compound & symmetry & case & functional & remark & only thermodynamically stable charge state [e] \\
\hline
rhombohedral Bi$_3$SbTe$_6$ & R$\bar{3}$m & O$_{Te}$ defect, chemically ordered alloy, 6c position with a first shell of 3 Bi at a mean radius of 3.07 Å & HSE06 hybrid DFT & a lower state may be missing; this method missed its lab check & 0.00 \\
cubic ordered In$_{0.75}$Al$_{0.25}$As & P$\bar{4}$3m & Sc$_{In}$ defect, chemically ordered alloy & r2SCAN+rVV10 with HSE06 band edges & - & 0.00 \\
rhombohedral Sb$_2$Te$_3$ & - & Ir$_{Sb}$ defect & HSE06 hybrid DFT & this method missed its lab check & 0.00 \\
fluorite CaF$_2$ & - & Ar$_{i}$ defect & HSE06 hybrid DFT & a lower state may be missing; this method missed its lab check & 0.00 \\
1T-HfS$_2$ & P$\bar{3}$m1 & Se$_{S}$ defect & DD-RSH-CAM & - & 0.00 \\
cubic ordered Mg$_{0.75}$Cd$_{0.25}$Te & P$\bar{4}$3m & Li$_{i}$ defect, chemically ordered alloy & HSE06 hybrid DFT & the carriers may be the host's own; a lower state may be missing; a further charge may be stable; this method missed its lab check & 1 \\
tetragonal ordered AlSb$_{0.5}$As$_{0.5}$ & P$\bar{4}$m2 & N$_{Sb}$ defect, chemically ordered alloy & DD-RSH-CAM & - & 0.00 \\
α-GeSe & Pnma & Pb on Ge's site & DD-RSH-CAM & - & 0.00 \\
rutile O$_2$Ti & - & Ce$_{Ti}$ defect & r2SCAN with HSE06 band edges & a further charge may be stable; not checked against measurements & 0.00 \\
wurtzite CdS & - & Mn$_{Cd}$ defect & HSE06 hybrid DFT & this method missed its lab check & 0.00 \\
BiSbTe3 & P2/m & Ir on Bi's site, an ordered alloy & DD-RSH-CAM & this method missed its lab check & 0.00 \\
zinc-blende SZn & F$\bar{4}$3m & Sr$_{Zn}$ defect & r2SCAN with HSE06 band edges & a further charge may be stable & 0.00 \\